Simulation summary

Ga₄PAsSb₂ [P4̄m2, no. 115] / r2SCAN meta-GGA / calculated density 5.216 g/cm^3 / average distance from each atom to its closest neighbor 2.498 Å / a-axis length 4.140 Å / unit-cell parameter c 11.67 Å / mean bond length between the Ga site and its 4 nearest neighbours 2.535 Å
KBa2BiO5 [Immm] / GAM / mean electronic dielectric constant ε∞ 4.106 / directionally averaged long-wavelength refractive index 2.026
InLi₅F₈ [I4̄m2, no. 119] / DFT (PBEsol) / θD from elastic constants 472.3 K
MoGeSi [Cmmm, no. 65] / r2SCAN meta-GGA (remark: doubtful) / electron-phonon resistivity at 300 K 19.3 micro-ohm cm
CuIr₂Y₃ [P4/mmm, no. 123] / r2SCAN+D3(BJ)-ATM / formation energy -0.69 eV atom⁻¹
AlRu₂Si [Fm3̄m, no. 225], uniaxial [110] strain of -0.5% / HSE06 hybrid DFT / atomic volume 12.5 Å³ per atom
In₂Sc₂Y₃N₇ [I4/mmm, no. 139] / HSE06 hybrid DFT / atomic volume 13.1 Å³ per atom
SnInSb [P6₃mc, no. 186], uniaxially strained by +2.4% along [0001], zero transverse strain / DFT-LDA / D(E) averaged from about 0.2 eV below to about 0.2 eV above EF 0.439 states/eV per atom
InNaCs₂Br₄ [P2/m, no. 10] / rSCAN / calculated energy gap 3.03 eV
VO [R3̄m, no. 166] / r2SCAN meta-GGA / D(E) averaged from about 0.2 eV below to about 0.2 eV above EF 0.672 states/eV per atom / average electron speed at the Fermi level 4.733 10⁵ m/s
Pd₂V₃ [I4/mmm, no. 139] / PET-OMat-S (machine-learned potential) / Hill shear modulus 48.91 GPa / polycrystalline Young's modulus (Hill) 134.0 GPa / second-order elastic constant C11 221.3 GPa / second-order elastic constant C12 144.9 GPa / second-order elastic constant C13 151.6 GPa / second-order elastic constant C33 204.8 GPa
HgNa₂BrCl₃ [Amm2, no. 38] / DFT (PBEsol) / atomic volume 25.9 Å³ per atom
pyrochlore Sc₂Si₂O₇, P = 2 GPa / HSE06 hybrid DFT / calculated direct gap Eg,dir 5.811 eV
AgLi₂SO₄F [P4̄2m, no. 111] / SevenNet-l3i5 (machine-learned potential) / atomic volume 12.3 Å³ per atom
GeCu [P6₃/mmc, no. 194] / DFT (PBEsol) / D(E) averaged from about 0.2 eV below to about 0.2 eV above EF 0.338 states/eV per atom / unscreened plasma energy averaged over polarisation directions 8.600 eV / ωp (basal plane) 8.932 eV / c-axis Drude plasma frequency 7.893 eV / ρ × λ (directional average) 7.604 10⁻¹⁶ Ω m² / in-plane ρ0 × λ (⊥ c) 7.160 10⁻¹⁶ Ω m²
chalcopyrite Ga₂AsSb / SCAN+rVV10 / formation energy -0.23 eV atom⁻¹
Al₂GaIn₂Sb₅ [R3m, no. 160], P = 0.5 GPa / GAM (remark: without LO-TO splitting) / highest Γ-point phonon frequency 299 cm-1
RuV₅Ge₂ [P4̄m2, no. 115] / DFT (PBEsol) / atomic volume 12.9 Å³ per atom
Cu2AuBiSe4 [I-42m] / DFT (PBEsol) / second-order elastic constant C33 85.19 GPa / second-order elastic constant C44 16.48 GPa / Γ-point frequency of the computational cell's topmost phonon branch 206.4 cm-1 / Poisson's ratio (Voigt–Reuss–Hill average) 0.416
In₂Al₂PAsSb₂ [Fmm2, no. 42], uniaxially strained by +2% along [100], zero transverse strain / r2SCAN+D3(BJ) / ΔE vs. the undeformed cell 3.714 meV atom⁻¹ / longitudinal stress in uniaxial tension (+) or compression (−) 2.120 GPa
AuPS₂ [Cm, no. 8], uniaxial [001] strain of +0.8% / r2SCAN+D3(BJ) (remark: without LO-TO splitting) / highest Γ-point phonon frequency 676 cm-1
AlSb [F-43m] / r2SCAN meta-GGA / a-axis length 6.177 Å / calculated density 4.191 g/cm^3 / average distance from each atom to its closest neighbor 2.675 Å / shortest Al–X distance (X any atom) 2.675 Å; vs experiment: a = 6.14 Å (zincblende, 298 K), density = 4.218 g/cm³ (sphalerite)
In₂Cu₂Ag₂TiZr [P4̄m2, no. 115] / r2SCAN+SOC / atomic volume 17.2 Å³ per atom
Al₂AsSb [P3m1, no. 156], biaxially strained by -3.6% in the (101̄0) plane, cell otherwise fixed / WC / calculated energy gap 0.22 eV